When rutile TiO2 with 2 Al_Ti and 1 V_O per 16-f.u. cell (lowest arrangement found, (101) film at +2% biaxial strain, space group P1, the ideal rutile cell's axes) is calculated with r²SCAN+rVV10 (remark: not checked against measurements; the rutile cell can't hold a distortion that may lower it; for one orientation of the dopants), the a-axis length is 4.619 Å, the b lattice parameter is 4.660 Å, the unit cell parameter c is 2.929 Å, the formula unit volume Vfu is 31.50 Å^3 and the greatest deviation of any interaxial angle from 90° is 1.7 °.